First-principles data

compound & symmetry & case & theory & remark & result \\
\hline
ZrVGe & #139 & - & PET-OMat-S (machine-learned potential) & - & volume 17.0 Å³ per atom \\
VMoN & #74 & - & LDA & - & calculated band gap 0.00 eV \\
Ir4Bi4Se3S & R3 & - & r²SCAN & - & volume 20.9 Å³ per atom \\
NiRh₃Si₈ & #221 & - & r²SCAN & - & volume 14.4 Å³ per atom \\
Ca₂AuSi & #225 & - & r²SCAN & - & density 5.446 g/cm³; mean distance to the nearest neighbour 3.115 Å; lattice constant a 7.194 Å; mean distance from the Au site to its 8 nearest neighbours 3.115 Å \\
MgVBr₄ & #10 & - & LDA & - & calculated band gap 0.83 eV \\
InScAlN3 & C2/m & - & r²SCAN & - & calculated band gap 2.39 eV \\
MgAuIn & F-43m & - & LDA & - & volume 21.5 Å³ per atom \\
YSc₂AlN₄ & #166 & - & PBEsol & - & shear modulus (Hill average) 133.4 GPa; Young's modulus (Hill average) 328.8 GPa; elastic constant C11 382.9 GPa; elastic constant C12 126.9 GPa; elastic constant C13 97.89 GPa; elastic constant C33 433.3 GPa \\
MgMoSe₄ & #15 & biaxial ε∥ = -3%, (010) plane & r2SCAN+rVV10 & - & lowest optical phonon at the zone centre (negative if imaginary) -50.80 cm⁻¹ \\
Ti₃Mo & #71 & - & HISS & - & density of states within about 0.2 eV of the Fermi level 0.750 states/eV per atom; mean Fermi velocity 3.834 10⁵ m/s \\
Li₂BaI₄ & #12 & - & r²SCAN & doubtful: two programs disagree under PBEsol & mean electron effective mass 0.78 electron masses \\
NaLiCdTiO₄ & #82 & biaxial ε∥ = +1.5%, (001) plane & r²SCAN & - & static dielectric constant 7.9 \\
TiNb₂Mo₅ & #139 & - & WC & - & volume 15.9 Å³ per atom \\
NaRhS₂ & #166 & - & r²SCAN & - & mean electron effective mass 0.40 electron masses \\
Ru6Zn4SiGe & C2/m & - & SevenNet-l3i5 (machine-learned potential) & - & volume 13.9 Å³ per atom \\